Computed values

[PBEsol on HSE06 geometries] zinc-blende InP (F-43m), In on P's site, charge +3, spin 1/2, about Cs symmetry, nucleus: In with 3 In at 2.87 to 3.06 Å and 2 P at 3.00 to 3.30 Å, part of the defect and with the most spin (remark: this charge is never the stable one; the isotropic part lacks core polarization): Fermi contact hyperfine parameter a of ¹¹⁵In = -212 MHz, anisotropic ¹¹⁵In hyperfine interaction constant b (A∥ = a + 2b) = 123 MHz
[PBEsol on HSE06 geometries] bixbyite In2O3 (Ia-3, No. 206), indium-site gallium next to indium-site magnesium (Ga(In)–Mg(In)), charge 0, spin 1/2, on the In site with 6 O at a mean 2.18 Å and the In site with 6 O at a mean 2.19 Å, about C1 symmetry, nucleus: In with 5 O at 2.11 to 2.20 Å, 2.57 Å from the atom with the most spin (remark: a lower, rearranged state exists; the isotropic part lacks core polarization): Fermi contact hyperfine parameter a of ¹¹⁵In = -120 MHz, anisotropic ¹¹⁵In hyperfine interaction constant b (A∥ = a + 2b) = 1.46 MHz